DFT results

Q: What does r²SCAN give for NaCl-type HoTe?
A: The bulk modulus is 71 GPa.

Q: What does PBE give for Dy2Ni3B6 (Cmmm)?
A: The bulk modulus is 189 GPa.

Q: What does r²SCAN+U give for orthorhombic Co2O3 (Immm) (no spin)?
A: The density is 6.12 g/cm3.
When Co2O3 (hexagonal) is measured, the density is 5.18 g/cm³.

Task: estimate the PBE result for hexagonal ReRu3Pt2 (P-62m).
Answer: atomic volume 14.5 Å^3/atom

Task: estimate the r²SCAN result for SrCaOs4As4 (P4/mmm) (no spin).
Answer: formation energy from the elements -0.39 eV per atom

Q: What does r²SCAN give for LaCu5Si3 (Cmcm)?
A: The formation energy from the elements is -0.35 eV per atom.

Q: What does r²SCAN give for monoclinic Hf2TeO6 (P2_1/c)?
A: The formation energy from the elements is -2.87 eV per atom.

Q: What does PBEsol+DMFT at 600 K, paramagnetic give for tetragonal Ba2Cu2ThO6 (I4/mmm) (double counting: following, kelvin: 600)?
A: The largest long-lived local moment of the paramagnet along a single axis from dynamical mean-field theory is 0.9 μB and the largest instantaneous local magnetic moment along one axis from DMFT is 0.95 μB.